| Crystal | Symmetry | Functional | V/N [Å³/atom] |
|---|---|---|---|
| MnVO3(SO4) | P21 | r²SCAN+rVV10 | 13.7 |
| Li3ScIrO6 | No. 5 | DFT (r2SCAN) | 10.3 |